With HSE, we obtain for InNbS2 (P-6m2) a calculated band gap including spin-orbit coupling of 0.00 eV.